{"compound": "TlHg2AgS4", "space_group": "#121", "system": "antimony substitutional on mercury, 1 of 8 replaced", "method": "r2SCAN meta-GGA", "lattice constant a [Å]": 5.956, "lattice constant c [Å]": 11.90, "mean distance from the doped site to its 4 nearest neighbours [Å]": 2.659, "change in volume per atom [%]": 1.964}
{"compound": "Zr4HfC5", "space_group": "#139", "system": "neutral native carbon interstitial, 50-site supercell", "method": "HSE06 hybrid DFT", "density of states within about 0.4 eV of the Fermi level [states/eV per atom]": 0.124}